orthorhombic NaKCs2OI2 (space group Immm), -1.2% biaxial strain in the (001) plane; PBEsol; frequency of the lowest Γ-point optical mode (negative values denote imaginary frequencies): 25.13 cm-1; ⟨ε∞⟩: 3.321; directionally averaged long-wavelength refractive index: 1.822
trigonal Pb7Ge9 (space group P3m1); PET-OMAD-S (machine-learned potential); frequency of the lowest Γ-point optical mode (negative values denote imaginary frequencies): 12.05 cm-1
rhombohedral GeTe, -1.6% biaxial strain in the (10-10) plane; r²SCAN; frequency of the lowest Γ-point optical mode (negative values denote imaginary frequencies): 86.84 cm-1; average κL at room temperature: 3.603 W/(m K); κ_lat ⊥ c at room temperature: 4.203 W/(m K); κph ∥ c at room temperature: 2.402 W/(m K); direction-averaged lattice contribution to the thermal conductivity at room temperature with every element isotopically pure: 3.702 W/(m K); vs measured: GeTe (rhombohedral, R3m): thermal conductivity = 8 W/(m K) (300 K, total, p-type with high carrier concentration); unstrained GeTe (R3m): thermal conductivity = 4.4 W/(m K)
monoclinic Ga2CoRh3 (space group P2/m); PBEsol (remark: doubtful: it relaxed to a cell whose proportions differ from the given one's by over 8%); frequency of the lowest Γ-point optical mode (negative values denote imaginary frequencies): 68.84 cm-1
InAl5P3Bi3 (space group P3m1); PET-MAD-S 1.6 (machine-learned potential); frequency of the lowest Γ-point optical mode (negative values denote imaginary frequencies): 24.49 cm-1
rhombohedral CoFe2Mn (space group R-3m); MACE-MPA-0 (machine-learned potential); frequency of the lowest Γ-point optical mode (negative values denote imaginary frequencies): 82.40 cm-1
tetragonal ordered YSc0.5In0.5N2 (space group P4/mmm), -0.5% biaxial strain in the (001) plane; BEEF-vdW; frequency of the lowest Γ-point optical mode (negative values denote imaginary frequencies): -185.1 cm-1
cubic AlIrMoW (space group F-43m); MACE-MPA-0 (machine-learned potential); frequency of the lowest Γ-point optical mode (negative values denote imaginary frequencies): 103.8 cm-1
orthorhombic ordered NaVBr2.5Cl0.5 (space group Amm2); PBEsol (remark: not the ground state); frequency of the lowest Γ-point optical mode (negative values denote imaginary frequencies): -57.41 cm-1
cubic Mo5Ta3 (space group Im-3m); PBEsol; frequency of the lowest Γ-point optical mode (negative values denote imaginary frequencies): 141.2 cm-1; λe-ph: 0.236; electron mean free path at room temperature: 19.07 nm
orthorhombic Al3ZrHf2 (space group Cmmm), on the lattice of Hf2ZrIn3; PET-OMat-S (machine-learned potential); frequency of the lowest Γ-point optical mode (negative values denote imaginary frequencies): 97.16 cm-1
PbRuTeO6 (space group P312), +2% biaxial strain in the (0001) plane; HSE06; frequency of the lowest Γ-point optical mode (negative values denote imaginary frequencies): 63.15 cm-1